According to r2SCAN molecular dynamics, a recoiling N atom in GaN (P63mc) (wurtzite structure, bonded to 4 Ga, 192-atom cell at 0 K, kicked along [0.45 -1 0.55 0.56], 32° from pointing at a bonded neighbour, on a line that passes 1.0 Å from the Ga atom 1.6 Å ahead) (remark: not checked against measurements; from the kinematics of one head-on collision with a free atom) has a minimum Xe ion energy to give the threshold recoil (for any lasting damage) of 43.1 eV and a minimum electron energy to give the threshold recoil (for any lasting damage) of 88.1 keV.